Simulation summary

wurtzite AlN, Sc substituting for Al next to an Al vacancy defect (Sc_{Al}–Vac_{Al}), charge -1, spin 1, about Cs symmetry, nucleus: N with 3 Al at 1.87 to 1.89 Å, with the most spin, mean of 2 alike by DD-PBE0 on HSE06 geometries → isotropic hyperfine parameter A_iso of ¹⁴N 14.8 MHz, ¹⁴N anisotropic hyperfine constant b (A∥ = a + 2b) 18.3 MHz, ¹⁴N nuclear quadrupole coupling constant 5.34 MHz, Voronoi spin population of the atom 0.807 electrons
wurtzite GaN, Re substituting for Ga (Re_{Ga}), charge +2, spin 1, about C3v symmetry, nucleus: N with 1 Re at 1.92 Å and 3 Ga at 2.02 to 2.04 Å, 1.92 Å from the atom with the most spin, mean of 3 alike by DD-PBE0 on HSE06 geometries → isotropic hyperfine parameter A_iso of ¹⁴N -1.48 MHz, ¹⁴N anisotropic hyperfine constant b (A∥ = a + 2b) -1.30 MHz, ¹⁴N nuclear quadrupole coupling constant 0.31 MHz, Voronoi spin population of the atom 0.087 electrons
hexagonal BN, Al substituting for B next to antisite N on the B sublattice (Al_{B}–N_{B}), at the measured lattice, charge +1, spin 1/2, about C1 symmetry, nucleus: N with 1 N at 1.34 Å, 1 B at 1.46 Å and 1 Al at 1.80 Å, 1.34 Å from the atom with the most spin by r2SCAN on HSE06 geometries (remark: in a test radical the isotropic part was over 25% off the all-electron value) → isotropic hyperfine parameter A_iso of ¹⁴N 7.31 MHz, ¹⁴N anisotropic hyperfine constant b (A∥ = a + 2b) 7.98 MHz
β-Si3N4 in P63/m, B on Si's site next to Mg on Si's site, charge -2, spin 1/2, about Cs symmetry, nucleus: N with 3 Si at 1.72 to 1.76 Å, 2.87 Å from the atom with the most spin, mean of 2 alike by DD-PBE0 on HSE06 geometries → isotropic hyperfine parameter A_iso of ¹⁴N 3.54 MHz, ¹⁴N anisotropic hyperfine constant b (A∥ = a + 2b) 2.84 MHz, ¹⁴N nuclear quadrupole coupling constant -1.88 MHz, Voronoi spin population of the atom 0.047 electrons
Si2N2O in Cmc2_1, B substituting for Si next to P substituting for Si (B_{Si}–P_{Si}), charge +1, spin 1/2, about C1 symmetry, nucleus: N with 1 B at 1.66 Å and 2 Si at 1.81 to 1.82 Å, with the most spin by DD-PBE0 on HSE06 geometries (remark: not fully relaxed) → isotropic hyperfine parameter A_iso of ¹⁴N 34.0 MHz, ¹⁴N anisotropic hyperfine constant b (A∥ = a + 2b) 39.9 MHz, ¹⁴N nuclear quadrupole coupling constant 4.16 MHz, Voronoi spin population of the atom 0.840 electrons
α-Al2O3 in R-3c, Cl substituting for O next to N substituting for O (Cl_{O}–N_{O}), charge +1, spin 1/2, about C1 symmetry, nucleus: N with 4 Al at 1.91 to 2.02 Å, part of the defect and with the most spin by r2SCAN on HSE06 geometries (remark: in a test radical the isotropic part was over 25% off the all-electron value) → isotropic hyperfine parameter A_iso of ¹⁴N 46.5 MHz, ¹⁴N anisotropic hyperfine constant b (A∥ = a + 2b) 38.7 MHz